Computed values

OH-terminated amorphous SiO<sub>2</sub> (4.1 OH nm⁻²), reaction [C2F3O2]* + MoCl5 → Cl* + [C2F3O2]MoCl4 at a full inhibitor layer of CF3COOH (bound by CF3COOH + OH* → C2O2F3* + H2O; 3.4 per nm²), in-plane cell area 1.45 nm², pressure of the gas 10 Pa by transition-state theory on HSE06-D3(BJ)//r2SCAN+rVV10 (remark: not checked against measurements; one patch of a glass that a learned potential made; the slab has a lower form; with estimated vibrations) → log10 of the net rate per site in s⁻¹ at 250 °C, ignoring competing reactions -14.3, log10 of the net rate per site in s⁻¹ at 400 °C, ignoring competing reactions -11.3, log10 of the net rate per site in s⁻¹ at 550 °C, ignoring competing reactions -9.3